compound & system & theory & remark & onset of the O K-edge absorption (where the cross-section reaches 0.25 Mb) [eV] & centroid of the O K-edge absorption (over 528 to 548 eV) [eV] & peak energy of the O K-edge absorption (1st of 2 peaks) [eV] & peak energy of the O K-edge absorption (2nd of 2 peaks) [eV] \\
\hline
amorphous indium gallium zinc oxide with an atomic ratio of In:Ga:Zn = 4:1:1 & O atom (neighbours In at 2.15 Å (which has 6 O), In at 2.18 Å (6 O), Zn at 2.20 Å (5 O), In at 2.24 Å (6 O)), pristine, quenched model 6, 1 eV broadening, energies calibrated against the measured ZnO peak & LAK with a full core hole on r2SCAN geometries & such values missed their lab check; a learned potential made the glass & 531.99 & 537.86 & 534.0 & 538.0 \\